Calculated properties

HfZrTi2O8 (#12), +0.5% biaxial strain in the (100) plane by DFT (r2SCAN) -> a 9.374 Å, lattice parameter b 6.254 Å, cell length c 4.741 Å, density 5.896 g/cm^3, mean nearest-neighbour distance 1.992 Å, shortest center-to-vertex distance in the Hf coordination polyhedron 2.056 Å
LaPt5 (#191), +1.6% uniaxial strain along [1-100] by DFT (LDA) -> calculated E_gap 0.00 eV; vs expt.: unstrained LaPt5 (CaCu5 type, P6/mmm): band gap 0 eV (a metal, no gap)
BaHgO2 (R-3m) by MACE-MPA-0 (machine-learned potential) -> elastic stiffness coefficient c44 1.91 GPa, polycrystalline Poisson's ratio ν (Hill average) 0.422, longitudinal sound speed in the polycrystalline material 3.161 km s⁻¹, polycrystalline shear wave velocity 1.158 km s⁻¹, elastic-constant Debye temperature TD 134.2 K
Mo7RuN8 (#164), -1.5% biaxial strain in the (0001) plane by DFT-PBE -> average DOS within approximately ±0.4 eV of the Fermi level 0.462 states/eV per atom
V2TaTiC4 (#13), -1.5% biaxial strain in the (100) plane by DFT (r2SCAN) -> average DOS within approximately ±0.4 eV of the Fermi level 0.388 states/eV per atom, ΔE vs. the undeformed cell 9.203 meV per atom, average of the two in-plane principal stresses (tension taken as positive) -10.31 GPa
Sc2InGaO6 (#187) by DFT (LDA) -> V/N 11.7 Å³ per atom
hexagonal praseodymium(III) oxide, -3% uniaxial strain along [1-100] by DFT-PBE -> mean transverse strain ε_trans 1.446 %
Ge2Sn4S3Se3 (#10) by MACE-MPA-0 (machine-learned potential) -> lowest Γ-point phonon frequency excluding acoustic modes (imaginary reported as negative) -100.6 1/cm
TiNiSi (#189) by DFT-PBE (remark: doubtful: it includes the strain energy of another functional's geometry) -> enthalpy of formation -0.80 eV/atom
BaPbSO6 (#216) by DFT (LDA) -> V/N 14.9 Å³ per atom
Ti2SSe2Te (#156) by rVV10 -> density 4.848 g/cm^3, mean nearest-neighbour distance 2.591 Å, a 3.551 Å, cell length c 12.97 Å, average distance from the Ti site to its first coordination shell 2.550 Å
Sr3ZrTi2O9 (P4/mmm) by CHGNet 0.3.0 (machine-learned potential) -> V/N 13.2 Å³ per atom